{"compound": "rock-salt manganese monoxide", "space_group": "Fm-3m", "system": "transition: Néel", "method": "r2SCAN+U fit to orders", "molecular-field Néel point (fit to ordered spin states) [K]": 147, "Weiss temperature θ from a fit to spin-configuration energies [K]": -407, "magnon bandwidth from energy mapping [meV]": 26, "magnon velocity from energy mapping [km s⁻¹]": 10.1, "experimental value": "Curie-Weiss temperature -610 K (fcc)"}
{"compound": "CsCoO₂", "space_group": "I-42d", "method": "r2SCAN+U+rVV10 fit to orders, mean field", "molecular-field Néel point (fit to ordered spin states) [K]": 1192}
{"compound": "Fe₂OCl₄", "space_group": "Cmc2₁", "system": "transition: Néel", "method": "r2SCAN+U+rVV10 fit to orders, mean field", "molecular-field Néel point (fit to ordered spin states) [K]": 818}
{"compound": "Tl₂HgPdF₆", "space_group": "Fm-3m", "system": "transition: Néel", "method": "r2SCAN fit to orders, mean field", "molecular-field Néel point (fit to ordered spin states) [K]": 161}